GGA-PBE gives In₂GaAlAs₂P₂ (Pmm2) (1/1 SL) an atomic volume of 24.9 Å³/atom.

GGA-PBE gives TaNbGa₆ (Cmmm) (1/1 SL) an atomic volume of 16.1 Å³/atom.

GGA-PBEsol predicts that Pb4GeCSn2 (P-4m2) (1 + 1 superlattice) has an atomic volume of 31.0 Å³/atom.

MACE-MPA-0 (machine-learned potential) gives Si₃CSn₂ (Cm) an atomic volume of 19.4 Å³/atom.

PET-OMat-S (machine-learned potential) predicts that ZrTiSiGe (P21) (2 + 2 superlattice) has an atomic volume of 17.0 Å³/atom.

GGA-PBEsol gives SiGeC₆ (P-4m2) (2/2 SL) an atomic volume of 8.4 Å³/atom.

PET-MAD-S 1.6+D3(BJ) (machine-learned potential) gives In₃PAsSb (Imm2) an atomic volume of 29.1 Å³/atom.

GGA-PBEsol gives zinc-blende SiGe (F-43m) (1/1 SL) an atomic volume of 21.2 Å³/atom.